Simulation summary

When a surface Ir atom (bonded to 9 Ir, and to C of the adsorbate; 0.2 Å above the adsorbate-free surface's top heavy atom; one of 3 alike) beside intact adsorbed Co(CO)3(NO) on bare Ir(111) (coverage 0.98 per nm²) is calculated with r²SCAN ΔSCF on r²SCAN+rVV10 geometries (remark: its lab check passed, but had no case like this; at best metastable, as a reacted form is lower), the core-level Ir 4f7/2 binding energy (from the Fermi level, calibrated to one measured line) is 60.87 eV, the core-level Ir 4f7/2 binding-energy shift (relative to the substrate's own line) is 0.06 eV, the initial-state part of the Ir 4f7/2 shift (relative to the substrate's own line) is -0.16 eV and the final-state (screening) part of the Ir 4f7/2 shift (relative to the substrate's own line) is 0.22 eV.